| Crystal | Space group | Method | Remark | Result |
|---|---|---|---|---|
| FeAl3 | Cmcm | DFT-r2SCAN | With all its spins parallel, the crystal lies 17 meV per spin above this order in r2SCAN, which is far less than in the model. So its spins don't follow the model, and none of these values can be relied on | average on-site plus induced spin moment μs per Fe 0.63 Bohr magnetons |
| HfCo₃Si₂ | No. 191 | DFT-r2SCAN | - | mean imaginary part of the interband dielectric function from 800 to 2500 nm 26 |
| Na4RuN3 | Cc | DFT-r2SCAN | - | 4d-projected electron count per Ru site in the occupied bands 6.0; Ru 4d-band center vs. VBM (occupied states) -4.30 eV; 2p-projected electron count per N site in the occupied bands 4.2; N 2p-band center vs. VBM (occupied states) -3.13 eV |
| TiTaPdPt | No. 99 | DFT-r2SCAN | - | N_3d(EF) of Ti in states/(eV·Ti atom) 0.58; N_5d(EF) of Ta in states/(eV·Ta atom) 0.58; N_4d(EF) of Pd in states/(eV·Pd atom) 0.18; N_5d(EF) of Pt in states/(eV·Pt atom) 0.20 |